DFT results

Calculations on neutral antisite Al on the Nb sublattice (next to 1 Al, 3 Nb and 12 V) in Nb3V8Al [P3m1] (36-atom cell, chemical potentials of the pure elements) with DFT (r2SCAN) yield a formation energy E_f of 0.36 eV. Calculations on a Ni substitutional on Co (8-fold site) in Co4Ga3Ge [P4/mmm] (1/16 substitution) with DFT (r2SCAN) yield a D(E) averaged from about 0.4 eV below to about 0.4 eV above EF of 0.404 states/eV per atom, a total spin magnetic moment of the cell of 9.909 μB and a largest local spin magnetic moment μ_spin of 0.858 μB. Calculations on a nanosheet of ordered MoS0.5Se1.5 [Pmc2_1] (2 layers thick) with TASK yield a calculated direct band gap of 1.471 eV. With DFT (r2SCAN), we obtain for a neutral Au-site vacancy in KTlAu2Te2 [P-3m1] (periodic cell with 24 atoms) an average outward displacement of the defect's nearest neighbors of -0.088 Å and a largest displacement magnitude among host-lattice atoms of 0.194 Å. Calculations on a neutral H interstitial in Zr6RuSn2 [P-62m] (27-atom cell) with DFT (r2SCAN) yield a largest displacement magnitude among host-lattice atoms of 0.045 Å. With hybrid DFT (HSE06), we obtain for a Te substitutional on Br in SrCoO2Br [Cmcm] (1/6 substitution) a D(E) averaged from about 0.4 eV below to about 0.4 eV above EF of 0.012 states/eV per atom, a total spin magnetic moment of the cell of 11 μB and a largest local spin magnetic moment μ_spin of 1.834 μB. With PBEsol+SOC, we obtain for a Nb substitutional on Ti in TiCo2Al2 [I4/mmm] (1/5 substitution) a total spin magnetic moment of the cell of 12.94 μB, a largest local spin magnetic moment μ_spin of 1.295 μB and a maximum absolute site-resolved orbital moment m_orb of 0.045 μB. Calculations on a neutral S-site vacancy in NaAg3S2 [Fd-3m] (24-atom cell, chemical potentials of the pure elements) with DFT (r2SCAN) yield a formation energy E_f of 2.04 eV. Calculations on Hf6ZnSn2(10-10) [P-62m] (6.6 Å thick) with HISS yield a D(E) averaged from about 0.2 eV below to about 0.2 eV above EF of 0.943 states/eV per atom. Calculations on Cu3SbTe4(100) [I-42m] (15.1 Å thick) with r2SCAN+rVV10 yield a surface energy σ of 0.63 J/m². Calculations on K2NiBr5 [P4/mmm] with DFT-PBEsol (remark: doubtful) yield a largest local spin magnetic moment μ_spin of 0.000 μB. Calculations on a neutral In self-interstitial in Mg2HfIn [P4/mmm] (32-atom cell, chemical potentials of the pure elements) with hybrid DFT (HSE06) (remark: doubtful: it includes the strain energy of another functional's geometry) yield a formation energy E_f of 2.22 eV. With hybrid DFT (HSE06), we obtain for a neutral Al-site vacancy in Ti4GaAlN2 [P-6m2] (32-atom cell, chemical potentials of the pure elements) (remark: doubtful: it includes the strain energy of another functional's geometry) a formation energy E_f of 3.33 eV. Calculations on Mg4Pd5Cu(101) [P4/mmm] (12.3 Å thick) with DFT (r2SCAN) yield a surface energy σ of 1.61 J/m². With HSE12s, we obtain for Li4OBr2 [I4/mmm] a calculated direct band gap of 6.388 eV. Calculations on ordered CoGa0.75Al0.25(110) [P4/mmm] (4.0 Å thick) with DFT-PBEsol yield a D(E) averaged from about 0.2 eV below to about 0.2 eV above EF of 1.536 states/eV per atom, an electron spin polarization in an energy window around EF of -62.46 % and a largest local spin magnetic moment μ_spin of 0.835 μB.